{"formula": "surface-fluorinated monoclinic HfO₂(1̄11) (F coverage: 18.3 atoms/nm²)", "case": "reaction Hf* + F* + HNMe2(g) → Hf(NMe2)* + HF(g) at a top Hf atom (originally bonded to 6 F; already out on the surface, 6.3 Å from its lattice site), restructured surface, 1.31 nm² supercell", "xc": "r2SCAN+rVV10", "remark": "not checked against measurements; includes a rearrangement of the surface; the surface has many rebuilt forms, and lower ones may exist; the surface is metastable, as it has a lower form", "reaction energy of the ligand's uptake [eV]": 0.74}
{"formula": "β-ZrF4(-111)", "case": "reaction Zr(HCOO)2* + F* + HCOOH(g) → Zr(HCOO)3* + HF(g) at a top Zr atom (originally bonded to 6 F), 1.80 nm² cell", "xc": "ωB97M-V//r2SCAN+rVV10", "remark": "not checked against measurements", "reaction energy of the ligand's uptake [eV]": -0.15}